Simulation summary

compound	case	method	remark	log10 of the net rate per site in s⁻¹, ignoring competing reactions (150 °C)	log10 of the net rate per site in s⁻¹, ignoring competing reactions (250 °C)	log10 of the net rate per site in s⁻¹, ignoring competing reactions (350 °C)
amorphous SiO₂ with 4.1 OH/nm²	reaction O-H* + HfCp(NMe2)3 → O-Hf(C5H5)(NMe2)2* + HNMe2 (HfCp(NMe2)3 = (cyclopentadienyl)tris(dimethylamido)hafnium) at a full inhibitor layer of 1,3-dimethylimidazol-2-ylidene (bound by IMe + H* → C5H9N2*; 0.7 per nm²), 1.45 nm² supercell, gas pressure 10 Pa	transition-state theory on r²SCAN+rVV10	not checked against measurements; an unconfirmed saddle; one patch of a glass that a learned potential made; the separated products may be too high; the slab has a lower form; with estimated vibrations	4.1	4.1	4.0
amorphous Si3N4 with 4.3 NH2 and 4.3 NH per nm²	reaction N-H* + HfCp(NMe2)3 → N-Hf(C5H5)(NMe2)2* + HNMe2 (HfCp(NMe2)3 = (cyclopentadienyl)tris(dimethylamido)hafnium) at a full inhibitor layer of benzotriazole (bound by benzotriazole + NH2* → C6H4N3* + NH3; 3.4 per nm²), 1.16 nm² cell, gas at 10 Pa	transition-state theory on rev-vdW-DF2//r²SCAN+rVV10	not checked against measurements; from a constrained structure, not a true saddle; its edge-sharing tetrahedra may be unusually reactive; one patch of a glass that a learned potential made; the final products' energy is unknown; the slab has a lower form; with estimated vibrations	-64.4	-52.9	-45.1
amorphous Al₂O₃ with 7.2 OH/nm²	reaction O-H* + GaMe3 → O-GaMe2* + CH4 (GaMe3 = trimethylgallium) at a full inhibitor layer of aniline (bound by aniline + OH* → C6H6N* + H2O; 4.5 per nm²), 1.11 nm² supercell, gas pressure 10 Pa	transition-state theory on ωB97M-V//r²SCAN+rVV10	not checked against measurements; one patch of a glass that a learned potential made; the slab has a lower form; with estimated vibrations	-14.1	-12.1	-10.7
bare Ru(0001)	reaction SiH3(NiPr2) → SiH2(NiPr2)* + H* (SiH3(NiPr2) = (diisopropylamino)silane) at a full inhibitor layer of aniline (bound by aniline → C6H6N* + ½ H2; 1.9 per nm²), less one molecule per cell,, 1.57 nm² cell, gas at 10 Pa	transition-state theory on rev-vdW-DF2//r²SCAN+rVV10	not checked against measurements; an upper limit; other bonds change too; with estimated vibrations	4.3	4.3	4.3
W (110), bare	reaction [C2H6N]* + HfCl4 → Cl* + [C2H6N]HfCl3 at a full inhibitor layer of tris(dimethylamino)(methyl)silane (bound by SiMe(NMe2)3 → SiC5H15N2* + C2H6N*; 1.3 per nm²), 1.48 nm² supercell, gas pressure 10 Pa	transition-state theory on rev-vdW-DF2//r²SCAN+rVV10	not checked against measurements; an unconfirmed saddle; with estimated vibrations	-17.0	-14.0	-12.0